With HSE06 on r²SCAN geometries, we obtain for an O atom (bonded to 2 In and 2 Ga; 3.08 Å from the defect) at an O vacancy (charge 0; the missing O was bonded to 2 In and 1 Ga; nearest metals Ga at 1.6 Å, In at 1.9 Å, In at 2.4 Å, Ga at 3.0 Å and Ga at 3.4 Å) in amorphous In-Ga oxide (In:Ga = 1:2) (remark: such values missed their lab check; a learned potential made the glass) a quadrupole coupling C_Q of ¹⁷O of -2.16 MHz.

Calculations on a vacancy of O at the 180° domain wall on (11-20) in wurtzite ZnO (the armchair inversion boundary, charge +2, one defect per 116 Å² of wall, wall moving held flat) with r²SCAN on r²SCAN+rVV10 geometries (remark: not checked against measurements) yield a barrier for the same area of wall without the defect of 0.966 eV.

Calculations on the reaction Cu* + Al(CH3)3(g) → [1 Al in Cu's place, with 1 CH3 adsorbed]* + Cu(CH3)2(g) at a top Cu atom (originally bonded to 3 O) on clean CuO(111) surface (1.39 nm² slab cell) with r²SCAN+rVV10 (remark: not checked against measurements; a state may be metastable; electrons also move or pair; r2SCAN+rVV10 distorts this crystal's cell) yield a reaction energy of the conversion of -1.25 eV.

Calculations on an O atom (bonded to 1 Ga and 3 Zn; 2.64 Å from the defect) at an O vacancy holding one H (charge +1; as H on metal; the missing O was bonded to 2 Ga and 2 Zn; nearest metals Ga at 1.9 Å, Zn at 2.1 Å, Zn at 2.5 Å, Ga at 3.0 Å and Zn at 3.1 Å) in amorphous In-Ga-Zn oxide (In:Ga:Zn = 1:3:6) with DFT-r2SCAN (remark: not checked against measurements; a learned potential made the glass; without the cell's charged background, about 0.2 eV higher per unit of positive charge; with the core hole its sign may differ) yield an initial-state O 1s binding-energy shift (relative to its element's mean in the defect-free film) of -0.06 eV and an initial-state O 1s binding-energy shift (relative to the same atom without the defect) of -0.05 eV.

With HSE06//r²SCAN+rVV10, we obtain for the removal of one surface atom as SiH(g) on initially bare Si(111), with adatoms and rest atoms (2×2), after adsorbing 2.6 H per nm² (1.53 nm² cell) (remark: not checked against measurements; a rebuilt layer, which a real surface needn't reach; an upper bound) a removal energy (at the easiest site found, with any ligands taken from the surface) of 5.06 eV.

Calculations on N2H4(ads) on Ru(0001) precovered with cyclopentadienyl (Cp) groups at 1.3 per nm² (slab cell with a surface area of 1.59 nm²) with rev-vdW-DF2 yield a shortest bond from adsorbate N to surface Ru of 2.19 Å, a N-H bond length within the adsorbate of 1.03 Å and a N-N bond length within the adsorbate of 1.48 Å.

Calculations on gaseous SiH3(Me-amd) (name: (N,N'-dimethylacetamidinato)silane) with CCSD(T)//ωB97X-D3(BJ) (remark: not checked against measurements; the ion is at best metastable; a dipole-bound anion wouldn't show in this basis) yield an adiabatic electron affinity of -0.71 eV.

Calculations on an In atom (bonded to 5 O at 2.04 to 2.24 Å) in a-InGaO (In:Ga = 2:1) (undefected host, quenched structure no. 1) with LAK on r²SCAN geometries (remark: such values missed their lab check, which had only other elements; a learned potential made the glass) yield a quadrupole coupling C_Q of ¹¹⁵In of 215 MHz.

Calculations on the neutral complex [AsO(OH)3] in water (tetrahedrally coordinated, S = 0 state) with B3LYP-D4/C-PCM with no outer waters yield a O-H bond length of the most positive H of 0.976 Å, a zero-point energy of 114.4 kJ/mol and a coordination number of As of 4.

With LDA on r²SCAN+rVV10 geometries, we obtain for tetragonal (P4mm) PbTiO3(001) sandwiched between RuO2-terminated SrRuO3(001) electrodes under short-circuit conditions (ferroelectric thickness 9 cation layers, PbO terminal planes, cubic perovskite SrRuO3 contacts strained to match the film, ideally abrupt interfaces, one domain) (remark: the same calculation in r2SCAN+rVV10 missed its lab check; the film is so thin that its interfaces distort its middle; a band edge may be pinned at the Fermi level; includes any change in the interface's bonding) a change in the electron barrier on polarization switching (pointing away from the electrode minus toward it) of 0.55 eV.

With r²SCAN+rVV10, we obtain for the etch step *WOCl2 + *Cl → WOCl3(g) (the W is an adatom, and takes Cl from the terrace) on W(110) with 0.9 Cl per nm² on its terrace (1.13 nm² cell) (remark: the open-shell product is less sure) a zero-point correction to the reaction energy (to the separated products) of -0.03 eV.

Calculations on CHCHCHCHC(ads) → CHCHCH(ads) + CHC(ads) on PtSi(011) with Si termination, axes b < a < c with harmonic transition-state theory on rev-vdW-DF2 (remark: this method missed its lab check on barriers) yield a log10 of the backward rate constant in s⁻¹ (300 °C, per site at unit coverages) of 1.9.